First-principles data

AlMo2Ti2C3 in #156 was studied in r²SCAN, where its formation energy equals -0.57 eV/atom.

Ga5Zn2Ag4 in #12 was studied in r2SCAN+SOC (remark: doubtful: it includes the strain energy of another functional's geometry), where its formation energy equals 0.04 eV/atom.

Within PET-MAD-S 1.6 (machine-learned potential), Ag3Pt in #187 is found to have a formation energy of -0.02 eV/atom.

SnZrPtSTe4Se in Cm was studied in vdW-DF3-opt1 (remark: doubtful: it includes the strain energy of another functional's geometry), where its formation energy equals -0.55 eV/atom.

Within PET-OMat-S (machine-learned potential), Zr3Pt4Si4 in Immm is found to have a formation energy of -1.03 eV/atom.

GaIn3Ti2Ca in #42 was studied in SCAN+rVV10, where its formation energy equals -0.43 eV/atom.

Within vdW-DF3-opt2, Zn4Sn4Te5Se3 in #35 (remark: doubtful: it includes the strain energy of another functional's geometry) is found to have a formation energy of -0.31 eV/atom.

K2CdP2O7 in C2/c was studied in GGA-PBEsol, where its formation energy equals -2.21 eV/atom.

Within optPBE-vdW, NiHf2Si3 in #69 is found to have a formation energy of -0.57 eV/atom.

Within PET-OMAD-S+D3(BJ) (machine-learned potential), Ga3Al5In4P6As6 in #1 is found to have a formation energy of -0.28 eV/atom.

lead zirconium oxide in #148 was studied in HSE (remark: doubtful: it relaxed to a cell whose proportions differ from the given one's by over 8%), where its formation energy equals -2.59 eV/atom.

Within HSE, Au6PdMg in #69 (remark: doubtful: it includes the strain energy of another functional's geometry) is found to have a formation energy of -0.27 eV/atom.